AgTiVSe4 in P2/m, element: Ag | r²SCAN+rVV10 | mean binding energy of the Ag: -0.04 eV per atom | swelling with the Ag, against the emptied crystal: 17.0 % | energy above rivals with all the Ag removed: 11 meV per atom | mean binding energy of Ag: -0.04 eV | energy above rivals once emptied of Ag: 11 meV per atom